Computed values

Task: estimate the r2SCAN meta-GGA result for B on Si's site at the perfect 60° dislocation in Si in Fd-3m (Burgers vector 1/2⟨110⟩, line along ⟨110⟩, glide plane (111), core structure: glide set, with a 5/7 ring and its core atoms paired along the line, one defect per 15.4 Å of line) (remark: this method missed its lab check; the clean dislocation would itself be charged).
Answer: binding energy to the dislocation (positive if they attract, charge -1) 0.56 eV